r2SCAN run on Al3Ge2Mg3Zn(10-10) surface [P-62m], 17.5 Å film finished: electronic DOS in a window of about ±0.2 eV centered on the Fermi energy = 0.273 states/eV per atom
WC run on Pd2Au4In3, (001) film, about 8 Å thick (on the ordered crystal's own axes), with Ag for the outermost In finished: electronic DOS in a window of about ±0.2 eV centered on the Fermi energy = 0.361 states/eV per atom
r2SCAN run on AuHfPd2(110) surface [P4/mmm], 7.3 Å film finished: electronic DOS in a window of about ±0.2 eV centered on the Fermi energy = 0.412 states/eV per atom
EV93 run on Mo4TaTi(010) surface [Cmmm], 4.8 Å film (remark: doubtful) finished: electronic DOS in a window of about ±0.2 eV centered on the Fermi energy = 1.948 states/eV per atom
PBEsol run on In2IrRh(110) surface [Fm-3m], 11.3 Å film finished: electronic DOS in a window of about ±0.2 eV centered on the Fermi energy = 0.457 states/eV per atom
PBEsol run on Au3BiInSb(100) surface [P21/m], 14.8 Å film finished: electronic DOS in a window of about ±0.2 eV centered on the Fermi energy = 0.404 states/eV per atom
LDA run on P2Pt2SrY [P-3m1] finished: electronic DOS in a window of about ±0.2 eV centered on the Fermi energy = 0.247 states/eV per atom
r2SCAN run on AgMgSc4Zn2 [R-3m] finished: electronic DOS in a window of about ±0.2 eV centered on the Fermi energy = 0.722 states/eV per atom
HSE06 run on AgGaZn2(110) surface [P4/mmm], 9.6 Å film (remark: doubtful) finished: electronic DOS in a window of about ±0.2 eV centered on the Fermi energy = 0.188 states/eV per atom
PBEsol+SOC run on Dy2CuGa [P4/mmm] (remark: not the ground state) finished: electronic DOS in a window of about ±0.2 eV centered on the Fermi energy = 4.000 states/eV per atom, maximum spin magnetic moment on a single atom = 4.515 μ_B, largest absolute orbital contribution to an atom's magnetic moment = 3.274 μ_B
r2SCAN run on BW3(010) surface [Cmcm], 4.6 Å film finished: electronic DOS in a window of about ±0.2 eV centered on the Fermi energy = 0.829 states/eV per atom
PBEsol run on AgCuHfIn, film, in (110) orientation,, about 14 Å thick finished: electronic DOS in a window of about ±0.2 eV centered on the Fermi energy = 0.436 states/eV per atom
LDA run on Au2BaMg5(010) surface [Immm], 12.4 Å film finished: electronic DOS in a window of about ±0.2 eV centered on the Fermi energy = 0.540 states/eV per atom
optPBE-vdW run on Ag3Au4Pd, film, in (100) orientation,, about 10 Å thick ({110} on the underlying tetragonal axes), with Cu for the outermost Ag finished: electronic DOS in a window of about ±0.2 eV centered on the Fermi energy = 0.280 states/eV per atom
TASK run on Zr2CoNi [P21/m] finished: electronic DOS in a window of about ±0.2 eV centered on the Fermi energy = 0.782 states/eV per atom
GAM run on Nb8Mo, (110) film, about 14 Å thick finished: electronic DOS in a window of about ±0.2 eV centered on the Fermi energy = 1.308 states/eV per atom
SG4 run on AsSTh(101) surface [P4/nmm], 14.3 Å film finished: electronic DOS in a window of about ±0.2 eV centered on the Fermi energy = 0.372 states/eV per atom
HSE06 run on InPd4Sb3(010) surface [Imm2], 11.2 Å film finished: electronic DOS in a window of about ±0.2 eV centered on the Fermi energy = 0.476 states/eV per atom
LDA run on Co2Ge2Pd(100) surface [P4/mbm], 10.2 Å film finished: electronic DOS in a window of about ±0.2 eV centered on the Fermi energy = 0.803 states/eV per atom, spin polarization near the Fermi level = -20.27 %, maximum spin magnetic moment on a single atom = 1.222 μ_B
HSE06 run on CoPt2W(100) surface [I4/mmm], 5.7 Å film (remark: doubtful) finished: electronic DOS in a window of about ±0.2 eV centered on the Fermi energy = 0.323 states/eV per atom, spin polarization near the Fermi level = 0.83 %
HSE06 run on Al2NiSr(11-20) surface [R-3m], 12.5 Å film finished: electronic DOS in a window of about ±0.2 eV centered on the Fermi energy = 0.497 states/eV per atom
PBEsol run on FeB-type HfSi(001) surface, 10.4 Å film finished: electronic DOS in a window of about ±0.2 eV centered on the Fermi energy = 0.626 states/eV per atom
MS-PBEl run on AuBiPd2, film, in (110) orientation,, about 9 Å thick (remark: doubtful) finished: electronic DOS in a window of about ±0.2 eV centered on the Fermi energy = 0.455 states/eV per atom
r2SCAN run on ScPd2Cu [I4/mmm], (100) surface, 6.0 Å film (remark: doubtful) finished: electronic DOS in a window of about ±0.2 eV centered on the Fermi energy = 0.432 states/eV per atom
PBEsol run on HfTa2Mn3 [P4/mmm], (110) surface, 4.3 Å film finished: electronic DOS in a window of about ±0.2 eV centered on the Fermi energy = 1.288 states/eV per atom, spin polarization near the Fermi level = -44.18 %, maximum spin magnetic moment on a single atom = 1.720 μ_B
PBEsol run on Pd8Si2P [C2/m], (110) surface, 7.7 Å film finished: electronic DOS in a window of about ±0.2 eV centered on the Fermi energy = 0.397 states/eV per atom
HSE06 run on Cu5Sn [Cmmm] finished: electronic DOS in a window of about ±0.2 eV centered on the Fermi energy = 0.230 states/eV per atom
r2SCAN+rVV10 run on CuNi2(001) surface [C2/c], 6.1 Å film finished: electronic DOS in a window of about ±0.2 eV centered on the Fermi energy = 1.032 states/eV per atom, spin polarization near the Fermi level = -66.36 %, maximum spin magnetic moment on a single atom = 0.822 μ_B
PBEsol run on PtCuAl [F-43m], (110) surface, 10.2 Å film finished: electronic DOS in a window of about ±0.2 eV centered on the Fermi energy = 0.352 states/eV per atom
HSE06 run on SrScSb [P4/nmm] finished: electronic DOS in a window of about ±0.2 eV centered on the Fermi energy = 0.465 states/eV per atom
TASK run on NbPd2 [Immm] finished: electronic DOS in a window of about ±0.2 eV centered on the Fermi energy = 0.554 states/eV per atom, ⟨vF⟩ = 6.059 10⁵ m/s
r2SCAN+SOC run on Cu3Ge(111) surface [Pm-3m], 14.8 Å film finished: electronic DOS in a window of about ±0.2 eV centered on the Fermi energy = 0.312 states/eV per atom